{"formula": "tetragonal tungsten trioxide", "sg": "P4/nmm, No. 129", "xc": "r2SCAN", "transverse speed of sound in a polycrystal [km/s]": 3.810, "elastic Debye temperature [K]": 523.2, "observed": "WO3 (phase not stated): Debye temperature 380 K (1 to 55 K, calorimetric, heat capacity)"}
{"formula": "ordered Sc₀.₅In₀.₅N", "sg": "P4/mmm, No. 123", "xc": "r2SCAN", "shear modulus (Hill average) [GPa]": 126.5, "Young's modulus (Hill average) [GPa]": 312.9, "elastic constant C11 [GPa]": 395.7, "elastic constant C12 [GPa]": 75.66, "elastic constant C13 [GPa]": 130.9}
{"formula": "Nb4CN3", "sg": "Pmm2", "case": "+3.38% shear strain between [100] and [001]", "xc": "PBE", "density of states within about 0.4 eV of the Fermi level [states/eV per atom]": 0.322, "energy relative to the unstrained cell [meV/atom]": 7.712, "shear stress [GPa]": 6.482}
{"formula": "cotunnite-type strontium hydride", "sg": "Pnma, No. 62", "xc": "vdW-DF-C09", "elastic Debye temperature [K]": 379.2}
{"formula": "RhCd2", "sg": "P4/mmm", "xc": "r2SCAN", "remark": "doubtful: it includes the strain energy of another functional's geometry", "formation energy [eV per atom]": -0.20}
{"formula": "silver", "sg": "Fm3̄m, No. 225", "xc": "PBEsol", "density of states within about 0.2 eV of the Fermi level [states/eV per atom]": 0.263, "mean Fermi velocity [10⁵ m/s]": 14.19, "shear modulus (Hill average) [GPa]": 35.09, "Young's modulus (Hill average) [GPa]": 95.93, "elastic constant C11 [GPa]": 145.0, "elastic constant C12 [GPa]": 107.8, "observed": "shear modulus 27 GPa (isotropic), Young's modulus 76 GPa (fcc), C11 124 GPa (A1, single crystal, 298 K, adiabatic), C12 93.4 GPa (fcc, 298 K)"}
{"formula": "MoPt₂Si₃", "sg": "Pmc2₁, No. 26", "case": "-2.25% strain applied along the [001] axis", "xc": "PBE", "density of states within about 0.4 eV of the Fermi level [states/eV per atom]": 0.215, "energy relative to the unstrained cell [meV/atom]": 7.180, "uniaxial stress, positive in tension [GPa]": -7.032}
{"formula": "nickel oxide", "case": "nanosheet", "xc": "PBE", "work function [eV]": 4.91}
{"formula": "CdS", "sg": "P-6m2", "xc": "SevenNet-0 (machine-learned potential)", "remark": "doubtful: it includes the strain energy of another functional's geometry", "energy relative to the wurtzite structure [meV/atom]": 257.4}
{"formula": "ordered Hg₀.₅Zn₀.₅Se", "sg": "P3m1, No. 156", "xc": "LDA", "remark": "without LO-TO splitting", "highest zone-center phonon [cm⁻¹]": 218}
{"formula": "NaCuSe", "sg": "P4/nmm, No. 129", "xc": "LDA", "remark": "without LO-TO splitting", "highest zone-center phonon [cm⁻¹]": 198}
{"formula": "palladium silicide", "sg": "Fm3̄m, No. 225", "xc": "LAK", "remark": "without LO-TO splitting", "highest zone-center phonon [cm⁻¹]": 286}